{"formula": "tetragonal BaSr2Ru3O9", "sg": "P4/mmm", "xc": "MACE-MPA-0 (machine-learned potential)", "average volume per atom [Å³ per atom]": 12.9}
{"formula": "hexagonal GaInN2", "sg": "P-6m2", "xc": "DFT-PBEsol", "average volume per atom [Å³ per atom]": 13.1}
{"formula": "MgCo6Ge3Si3", "sg": "P-6m2", "case": "at 3 GPa", "xc": "DFT-PBE", "average volume per atom [Å³ per atom]": 12.4}
{"formula": "tetragonal NaBrF", "sg": "I4/mmm", "xc": "DFT (LDA)", "average volume per atom [Å³ per atom]": 17.8}